(0 0 1) MoW$_{2}$Si$_{6}$ surface [No. 12], 17.9 Å thin film / DFT (PBE) / mean nearest-neighbour distance 2.572 Å / slab thickness between the outermost nuclei 17.03 Å / minimum nearest-neighbour distance 2.457 Å
W$_{4}$Ge$_{3}$Si$_{5}$ [No. 38] / optB88-vdW / density of states within about 0.4 eV of the Fermi energy 0.186 states/eV per atom
rock-salt ZnO [Fm-3m], (001) surface, 6.4 Å film / DFT-LDA (remark: doubtful: it includes the strain energy of another functional's geometry) / surface energy 1.0 J/m²
In [Im-3m], (111) surface, 5.5 Å film / DFT-LDA / E$_{vac}$ − E$_{F}$ 4.4 eV; vs experimental value: In (phase not stated): work function 4.12 eV (polycrystal or average over low-index faces)
(1 1 0) NiCoFe$_{2}$ surface [No. 123], 6.2 Å thin film / MEAM (force field) / surface energy 2.1 J/m²
(1 1 0) zinc-blende indium monoantimonide surface, 9.4 Å thin film / DFT (PBE) / EA 3.9 eV; vs experimental value: electron affinity 4.59 eV (single crystal, (110) face, photoelectric threshold minus gap)
Ni$_{3}$CoSi$_{8}$ [No. 65], v$_{Ni}^{0}$ (site 1 of 2), 24 atoms/cell / DFT-LDA / density of states within about 0.4 eV of the Fermi energy 0.266 states/eV per atom
W [Im-3m] / EAM (force field) / Voigt–Reuss–Hill shear modulus 158.5 GPa / Young's modulus (Voigt–Reuss–Hill average) 405.9 GPa / elastic constant C$_{11}$ 514.8 GPa / elastic constant C$_{12}$ 204.8 GPa / elastic constant C$_{44}$ 160.9 GPa / ν$_{VRH}$ 0.280; vs experimental value: shear modulus 161 GPa (approximate value), Young's modulus 400 GPa (wire), C11 512.6 GPa (single crystal, 293 K, ultrasonic), C12 205 GPa (cubic, single crystal, 298 K, adiabatic), C44 160.83 GPa (cubic, single crystal, 297 K), Poisson's ratio 0.28 (wire)
SnGeO4 [Cmmm], (100) surface, 12.9 Å film / DFT-LDA (remark: doubtful: it includes the strain energy of another functional's geometry) / surface energy 1.4 J/m²
BP (boron monophosphide) [No. 194], 2D slab, 3-layer stack / rev-vdW-DF2 / lowest q = 0 optical phonon frequency ν$_{opt}$ (minus sign if imaginary) 24.94 cm-1
Zn$_{3}$Hg$_{3}$Te$_{4}$Se$_{2}$ [No. 8] / Stillinger-Weber (force field) / K$_{0}$ 54 GPa
MoReS4 [Cm] / MACE-MPA-0 (machine-learned potential) (remark: doubtful: it includes the strain energy of another functional's geometry) / formation energy -0.6 eV atom⁻¹